| crystal | space group | case | functional | remark | defect formation energy [eV] |
|---|---|---|---|---|---|
| Zn₂Ti₃O₈ | R3̄m, rhombohedral | neutral zinc-on-titanium antisite defect (Zn_{Ti}), 26-atom cell, from the pure elements | PBEsol | - | 8.3 |
| Sc2Ge2Te5 | P-3m1 | neutral Te vacancy (next to 3 Sc), 36-atom cell, from the pure elements | LDA | doubtful: it includes the strain energy of another functional's geometry | 3.4 |